monoclinic HfO2 in P21/c, As on O's site, charge 0, spin 1/2, on the O site with 3 Hf at a mean 2.08 Å, about C1 symmetry, nucleus: O with 4 Hf at 2.13 to 2.33 Å, 2.98 Å from the atom with the most spin; HSE06 hybrid DFT (remark: this charge is never the stable one); ¹⁷O principal hyperfine coupling constant (smallest in magnitude) -12.4 MHz; ¹⁷O A-tensor eigenvalue of intermediate magnitude -12.6 MHz; principal component of A(¹⁷O) with the largest absolute value -22.8 MHz; core contribution to the ¹⁷O Fermi contact term 2.55 MHz
alpha-quartz SiO2 in P3_221, As_{Si}–B_{Si} pair, charge +1, spin 1/2, about C1 symmetry, nucleus: O with 2 Si at 1.61 to 1.63 Å, 2.63 Å from the atom with the most spin; HSE06 hybrid DFT (remark: HSE06, which gave the structure, may spread the hole too far); ¹⁷O principal hyperfine coupling constant (smallest in magnitude) -3.16 MHz; ¹⁷O A-tensor eigenvalue of intermediate magnitude -3.22 MHz; principal component of A(¹⁷O) with the largest absolute value -21.2 MHz; core contribution to the ¹⁷O Fermi contact term 4.74 MHz